DFT results

Task: estimate the DFT (r2SCAN) result for an O atom (bonded to 2 In and 1 Zn; 3.43 Å from the defect) at interstitial H (charge +1; as a hydroxyl; nearest metals Zn at 2.5 Å, In at 2.6 Å, Ga at 2.6 Å, Zn at 2.6 Å and Zn at 2.8 Å) in a-InGaZnO4 (low density, 4.75 g/cc) (remark: not checked against measurements; a learned potential made the glass; includes a lasting rearrangement of the glass; without the cell's charged background, about 0.2 eV higher per unit of positive charge; with the core hole its sign may differ).
Answer: O 1s XPS binding energy shift (initial-state approximation) referenced to the mean of all O sites in the defect-free film 0.16 eV and initial-state ΔBE(O 1s) vs. the same atom without the defect -0.11 eV